According to PBEsol on rescaled r2SCAN geometries, B bound to the Ti vacancy in CNTi2 (I4_1/amd) (B next to 1 N and 2 C, including the vacancy's formation, B taken from α-rhombohedral B, removed Ti referred to the pure element) (remark: not checked against measurements) has a heat of solution without zero-point correction of 5.00 eV.
At the rev-vdW-DF2 level, Al(N(CH3)3)* → Al* + N(CH3)3* on Al-terminated Ni2Al3(10-11) (remark: this method missed its lab check) shows an energy barrier for the surface reaction from the adsorbed initial state of 0.68 eV.
At the DFT-r2SCAN level, a complex of substitutional lanthanum on the aluminum site and substitutional lanthanum on the aluminum site in sapphire (Al2O3) (net charge 0 e) shows a Bader charge on a single O atom at 1.4 Å from the defect centre of -1.51 e, a Bader charge on a single O atom at 1.8 Å from the defect centre of -1.59 e, a Bader charge on a single O atom at 2.2 Å from the defect centre of -1.62 e, a Bader charge on a single O atom at 2.4 Å from the defect centre of -1.66 e, a Bader charge on a single O atom at 2.8 Å from the defect centre of -1.58 e and a Bader charge on a single O atom at 2.9 Å from the defect centre of -1.58 e.
At the DD-PBE0 on HSE06 geometries level, a complex of substitutional zirconium on the hafnium site and substitutional strontium on the hafnium site in monoclinic HfO2 (P2_1/c) (charge -1, spin 1/2, about C1 symmetry, nucleus: Hf with 7 O at 1.97 to 2.28 Å, 2.1 Å from the atom with the most spin) (remark: the isotropic part lacks core polarization) shows a ¹⁷⁷Hf isotropic hyperfine parameter a_iso of -21.8 MHz and an axial part (A∥ − A_iso)/2 of the ¹⁷⁷Hf hyperfine tensor of -1.07 MHz.
According to DFT-PBEsol, the band of the Si-H stretch of SiH bonded to Ge and two Si (one mode per cell) at the reacting site after the step SiHCl3(g) → SiHCl2* + Cl* (at two bonded surface atoms (bare Ge and bare Ge)) on otherwise H-terminated Si(110) (computational cell 1.3 nm² in area) (remark: the product may have lower forms) has a mean bond distance of the stretching bonds of 1.504 Å.
According to DFT-r2SCAN, Cl migration by the interstitial mechanism in NbN (P-6m2) (at rest Cl takes a site of N and pushes that atom out, at the highest saddle for diffusion along [001], Cl next to 3 N and 6 Nb) has a lower vibrational energy ħω of Cl perpendicular to the migration path (host atoms fixed) of 63 meV and a higher Cl vibrational frequency ħω normal to the jump path in a rigid host lattice of 65 meV.
According to r2SCAN+rVV10, a shorted metal/ferroelectric/metal capacitor with a tetragonal BaTiO3 (001) film (space group P4mm) between a SrO-ended SrRuO3(001) bottom contact and an Ir(001) top contact (17 cation planes terminated by TiO2, cubic perovskite SrRuO3 and fcc Ir electrodes strained to the film, abrupt, single domain, P pointing away from the top electrode) (remark: not checked against measurements) has a strain normal to the interface at the film's mid-thickness, taking bulk with the same in-plane lattice as zero of -0.3 % and a mean bulk cation–anion polar displacement along the out-of-plane direction of 0.14 Å.
At the HSE06 ΔSCF on r2SCAN geometries level, an O atom (neighbours Zn at 1.91 Å (which has 3 O), In at 2.11 Å (6 O), Zn at 2.13 Å (4 O), Zn at 2.18 Å (4 O); 2.73 Å from the defect) at an O vacancy (charge +2; the missing O was bonded to 4 Zn; nearest metals Zn at 1.5 Å, Zn at 1.9 Å, Zn at 2.8 Å, Zn at 2.9 Å and Zn at 3.0 Å) in amorphous indium zinc oxide with an atomic In:Zn ratio of 1:3 (remark: not checked against measurements; a learned potential made the glass; includes a lasting rearrangement of the glass; without the cell's charged background, about 0.2 eV higher per unit of positive charge) shows an O 1s chemical shift in binding energy, referenced to the average of all O sites in the defect-free film of 0.52 eV.
According to ωB97X-D3(BJ), an intermediate of the gas-phase ligand exchange ReCl5 + AlH(CH3)2 → ReHCl4 + Al(CH3)2Cl (triplet, with both the old and the new bonds, off the path) has a distance between the Al and Cl atoms that become bonded in the reaction of 2.27 Å and a MBO of the Al–Cl bond that forms in the reaction of 0.68.
According to r2SCAN+rVV10, the reaction Mn* + 2 Cl* + NMe3(g) → Mn vacancy + MnCl2(NMe3)(g) at a top Mn atom (originally bonded to 5 Cl) on MnCl2(10-14) (periodic surface cell, 1.58 nm² in area) (remark: not checked against measurements) has an overall reaction energy per removed atom of 1.60 eV.
At the DFT-HSE06 level, a complex of substitutional carbon on the silicon site and substitutional boron on the silicon site in β-N4Si3 (P6_3/m) (net spin moment: 1 μB for charge 0, 0 μB for charge -1, metastable defect configuration for charge 0) (remark: the pair isn't bound at some charges) shows a total mass-weighted distortion ΔQ (0/-1) of 1.10 amu^½ Å and a largest shift in atomic position between the relaxed 0 and -1 charge states of 0.11 Å.
At the r2SCAN+rVV10 with HSE06 band edges level, substitutional lead on the arsenic site in As2Se3 (C2/m) (Wyckoff position 4i, 3-fold coordinated by Se at 2.47 Å on average, Δμ_i = 0 for all elements (elemental references)) (remark: not checked against measurements) shows a midgap formation energy of -0.91 eV and an energetically most favorable charge state, Fermi level halfway between VBM and CBM of -1 e.
At the rev-vdW-DF2 level, the band of the bend of CH bonded to two C and two Mo (mixed with the bend of CH bonded to two C and Mo; C-C stretch of CH bonded to two C and Mo; the 4th highest in wavenumber of 7 such; 2 modes per cell) at the reacting site before the step C5H5* → C5H4* + H* (earlier: Cp is adsorbed alone) on bare Mo(110) (1.1 nm² cell) (remark: such values missed their lab check in r2SCAN+rVV10) shows an intensity-weighted harmonic frequency ΣI_iω_i/ΣI_i of 1006 cm^-1.
According to transition-state theory on r2SCAN+rVV10, Bi/Zn(0001) (single adatom) (remark: this method missed its lab check on barriers; only a scale, as the barrier is under 3 kT) has a surface-diffusion hop rate per path, lowest-barrier direction, 250 °C of 1.4e+11 s⁻¹ and a surface-diffusion hop rate per path, lowest-barrier direction, 400 °C of 2.4e+11 s⁻¹.
At the RPBE on r2SCAN+rVV10 geometries level, a ferroelectric o-phase (Pca21) Hf0.5Zr0.5O2 (001) layer between two grounded Ti-terminated TiN (111) contacts (8 cation planes thick, ordered alloy, rock-salt TiN strained to fit the film, abrupt single-domain model, polarization counted from cubic fluorite, polarized from bottom to top, with one added H atom between cation planes 6 and 7 from the bottom, one per 79 Å², neutral cell) (remark: not checked against measurements; the film became distorted at an interface) shows an E_f of the added H vs. H2 at 0 K (uncorrected) of 0.05 eV.
According to LAK on r2SCAN geometries, an O atom (bonded to 3 In; 2.40 Å from the defect) at interstitial H (charge -1; as a hydroxyl; nearest metals In at 2.5 Å, Ga at 2.7 Å, In at 2.8 Å, In at 2.8 Å and In at 3.1 Å) in amorphous In-Ga oxide (In:Ga = 3:1) (remark: such values missed their lab check; a learned potential made the glass; metals trap two of the electrons, and in HSE06 such forms are almost never as stable as charge +1) has a ¹⁷O quadrupolar coupling constant C_Q of 3.35 MHz.
At the DFT-r2SCAN level, an O atom (bonded to 2 Ga and 1 Zn; to 2 Ga and 2 Zn without the defect; 1.77 Å from the defect) at interstitial H (charge +1; as a hydroxyl; nearest metals Ga at 2.3 Å, Ga at 2.3 Å, Zn at 2.4 Å, Ga at 2.7 Å and Zn at 3.0 Å) in amorphous gallium zinc oxide with an atomic Ga:Zn ratio of 1:1 (remark: not checked against measurements; a learned potential made the glass; includes a lasting rearrangement of the glass; without the cell's charged background, about 0.2 eV higher per unit of positive charge; with the core hole its sign may differ) shows an O 1s XPS binding energy shift (initial-state approximation) referenced to the mean of all O sites in the defect-free film of -0.12 eV and a defect-induced initial-state shift in the O 1s binding energy of the same atom of -0.19 eV.
According to r2SCAN+rVV10//rev-vdW-DF2, the reaction Al(EtCp)Cl2* → AlCl2* + (EtCp)* on Al/Co-terminated CoAl(110) (remark: the same calculation in rev-vdW-DF2 missed its lab check; an adsorbate's ring lies on the surface, and has nearly left its metal; the energy of spin polarization is rev-vdW-DF2's; the program warned about an electronic state; the slab's lower magnetic state isn't used) has an energy barrier for the surface reaction from the adsorbed initial state of 0.69 eV.
According to r2SCAN on HSE06 geometries, substitutional palladium on the gallium site in GaN (charge -1, spin 1, about Cs symmetry, nucleus: Ga with 4 N at 1.90 to 1.96 Å, 3.24 Å from the atom with the most spin, mean of 2 alike) (remark: the isotropic part lacks core polarization; in a test radical the isotropic part was over 25% off the all-electron value) has a ⁶⁹Ga isotropic hyperfine coupling of -20.4 MHz and a ⁶⁹Ga anisotropic hyperfine parameter b (A∥ = a + 2b) of 0.60 MHz.
At the DD-PBE0 on r2SCAN geometries level, an extra Co atom in amorphous silicon oxycarbide with 9% C and no H (mean over cells' lowest sites) (remark: not checked against measurements; the glass is a bond-switching model) shows a (+/2+) CTL above the VBM of 3.49 eV.
According to transition-state theory on RPBE with r2SCAN+rVV10's prefactor, an isolated In adatom at the A-type step (square microfacet) of Cu(111) (remark: the same calculation in r2SCAN+rVV10 missed its lab check on barriers; only a scale, as the barrier is under 3 kT) has a single-path hop rate of a step-attached adatom along the step foot at 250 °C of 1.6e+11 s⁻¹ and a single-path hop rate of a step-attached adatom along the step foot at 400 °C of 2.8e+11 s⁻¹.
At the DFT-HSE06 level, a complex of substitutional fluorine on the oxygen site and substitutional aluminum on the hafnium site in HfO4Zr (Pc) (polar orthorhombic phase, Hf and Zr in alternate (001) planes, charge +1, spin 1/2, on the O site with 2 Hf and 1 Zr at a mean 2.11 Å, about C1 symmetry, nucleus: O with 2 Hf at 2.01 to 2.20 Å and 1 Zr at 2.16 Å, 2.72 Å from the atom with the most spin) (remark: a lower, rearranged state exists) shows an oxygen-17 hyperfine interaction tensor eigenvalue closest to zero of 0.19 MHz, an oxygen-17 hyperfine interaction tensor eigenvalue with the middle absolute value of 0.27 MHz, a largest-magnitude principal value of the ¹⁷O hyperfine tensor of -17.0 MHz and a core correction A_1c to the ¹⁷O Fermi-contact hyperfine coupling of 4.62 MHz.
According to optB88-vdW//rev-vdW-DF2, the surface reaction NH3* → NH2* + H* over Ir(211) in the presence of 1.6 adsorbed acac groups per nm² (1.82 nm² cell, acac: acetylacetonate) (remark: not checked against measurements; the layer rearranges into a lower form than its reference; the layer has a lower arrangement that the search missed; the search may have missed a lower arrangement of the layer) has a reaction energy at infinite separation of the adsorbed species of -0.38 eV.
According to DFT-r2SCAN, an O atom (bonded to 1 In and 3 Zn; 2.48 Å from the defect) at an O vacancy holding one H (charge -1; as H on metal; the missing O was bonded to 2 In and 2 Zn; nearest metals In at 1.7 Å, Zn at 1.9 Å, In at 2.1 Å, Zn at 2.4 Å and Ga at 3.4 Å) in amorphous InGaZnO4 (cooled at 3 K/ps) (remark: such values missed their lab check; a learned potential made the glass; it may ionize in a larger cell; metals trap two of the electrons, and in HSE06 such forms are almost never as stable as charge +1) has a ¹⁷O quadrupolar coupling constant C_Q of -3.46 MHz and a quadrupole asymmetry parameter η of 0.72.
According to r2SCAN on HSE06 geometries, the platinum interstitial in AsGa (charge +1, spin 1/2, about C1 symmetry, nucleus: As with 4 Ga at 2.46 to 2.54 Å and 1 Pt at 2.62 Å, 4.28 Å from the atom with the most spin) (remark: the isotropic part lacks core polarization; in a test radical the isotropic part was over 25% off the all-electron value) has a Fermi contact hyperfine constant of ⁷⁵As of 5.24 MHz and a b(⁷⁵As) (anisotropic hf term, A∥ = a + 2b) of 17.7 MHz.
At the BEEF-vdW on rescaled rev-vdW-DF2 geometries level, one Zr atom filling a monovacancy 2.2 Å beneath the W(110) surface (remark: the same calculation in rev-vdW-DF2 missed its lab check on pure metals) shows an E_sub (Zr replacing W, solid Zr and W as references) of 0.03 eV and a segregation energy relative to the equivalent site 4.4 Å below the surface (negative if this site is favored) of 0.04 eV.
According to r2SCAN+rVV10, the reaction O-Ni(acac)* + H2O + H2O → O-Ni(OH)* + Hacac + H2O (co-reactant's ligand exchange; following O-H* + Ni(acac)2 → O-Ni(acac)* + Hacac; the grafted Ni is bonded to one O and one OH of the surface) on α-cristobalite SiO2(101) with 4.9 single silanols per nm² (1.63 nm² cell) has a zero-point correction to the co-adsorption energy of both molecules before reaction of 0.23 eV and a ΔZPE of reaction (separated reactants → separated products) of 0.09 eV.
According to r2SCAN on HSE06 geometries, Hf on Al's site next to Sc on Al's site in wurtzite AlN (P63mc) (charge 0, spin 1/2, about C1 symmetry, nucleus: Sc with 4 N at 2.05 to 2.11 Å, part of the defect and with the most spin) (remark: not checked against measurements) has an eQV_zz/h at the ⁴⁵Sc nucleus of 16.4 MHz.
At the DFT-r2SCAN level, Cl on O's site next to interstitial H in monoclinic ZrO2 (P21/c) (charge -1, at a 3-fold site of O, C1 symmetry, local vibrational mode: the 3rd highest of 3) shows a ¹⁶O → ¹⁸O isotope shift of the harmonic frequency for an O atom 2.31 Å from the defect H atom of -2.1 cm^-1.
According to G0W0@ωB97X-D3(BJ)//ωB97X-D3(BJ), gaseous GaMe2(SMe) (name: (methanethiolato)dimethylgallium) (remark: not checked against measurements) has a binding energy of occupied level 8 counted down from the HOMO, degenerate levels counted once of 22.0 eV, a binding energy of occupied level 9 counted down from the HOMO, degenerate levels counted once of 23.9 eV and a binding energy of occupied level 10 counted down from the HOMO, degenerate levels counted once of 25.7 eV.
At the RPBE on rescaled rev-vdW-DF2 geometries level, atomic O on the N-terminated ε-TaN(10-11) surface (oxygen in the energetically favored site, area density 1.2 nm⁻²) (remark: the same calculation in rev-vdW-DF2 missed its lab check on pure metals) shows a ΔE_O = E(O*) − E(*) − [E(H2O, gas) − E(H2, gas)] of -1.96 eV.
At the DFT-r2SCAN level, an extra Ge atom in amorphous ZrO2 (charge +4, mean over cells) (remark: not checked against measurements; a learned potential made the glass; a lower path may be missing; a saddle is unconfirmed) shows a migration barrier over 10 Å from the lowest-energy site of 4.11 eV.